Calculated properties

formula & space group & functional & result \\
\hline
Cs2HgSbBr6 & Fm-3m & r2SCAN+rVV10 & plasma frequency along the a axis 2.60 eV; ωp,b 2.60 eV; unscreened plasma frequency along c 2.60 eV; ωp (maximum over directions) 2.60 eV \\
In5Bi2Te & Cm & r2SCAN+rVV10 & plasma frequency along the a axis 5.22 eV; ωp,b 6.13 eV; unscreened plasma frequency along c 4.98 eV; ωp (maximum over directions) 6.13 eV \\
HgSn2As2 & R-3m & r2SCAN+rVV10 & plasma frequency along the a axis 5.77 eV; ωp,b 5.77 eV; unscreened plasma frequency along c 4.32 eV; ωp (maximum over directions) 5.77 eV \\
LaTe3 & Cmcm & r2SCAN meta-GGA & plasma frequency along the a axis 6.93 eV; ωp,b 0.43 eV; unscreened plasma frequency along c 6.99 eV \\